{"compound": "TaB", "space_group": "Cmcm", "method": "r²SCAN", "E_f [eV/atom]": -0.87}
{"compound": "FeCsI2Br", "space_group": "C2/m, #12", "method": "SevenNet-l3i5 (machine-learned potential)", "remark": "doubtful: it relaxed to a cell whose proportions differ from the given one's by over 8%", "E_f [eV/atom]": -0.93}
{"compound": "Na5InO4", "space_group": "Pmmn", "method": "MACE-MPA-0 (machine-learned potential)", "E_f [eV/atom]": -1.52}
{"compound": "RuTlTeO6", "space_group": "P312", "method": "GGA-PBEsol", "E_f [eV/atom]": -0.95}
{"compound": "Cu2PSe4", "space_group": "I-42m, #121", "method": "optB86b-vdW", "remark": "doubtful: it includes the strain energy of another functional's geometry", "E_f [eV/atom]": -0.08}
{"compound": "Sr2BaO3", "space_group": "Immm, #71", "method": "LDA", "remark": "doubtful: it includes the strain energy of another functional's geometry", "E_f [eV/atom]": -2.98}
{"compound": "ZnSn3O4", "space_group": "Amm2, #38", "method": "rVV10", "E_f [eV/atom]": -1.35}
{"compound": "Pd3NiS8", "space_group": "R-3m", "method": "r²SCAN+D3(BJ)", "E_f [eV/atom]": -0.31}
{"compound": "Zn3Ni12W", "space_group": "P4/mmm, #123", "method": "r²SCAN", "E_f [eV/atom]": -0.11}
{"compound": "HgSe", "space_group": "Pmn21, #31", "method": "r²SCAN", "remark": "doubtful: it includes the strain energy of another functional's geometry", "E_f [eV/atom]": -0.17, "lab value": "HgSe (F-43m): formation enthalpy -10.35 kcal/mol (298 K)"}
{"compound": "TaSi6C7", "space_group": "R3m", "method": "mBEEF", "remark": "doubtful: it includes the strain energy of another functional's geometry", "E_f [eV/atom]": -0.21}
{"compound": "Pt2WMoNbSi6", "space_group": "Cm, #8", "method": "HSE", "E_f [eV/atom]": -0.35}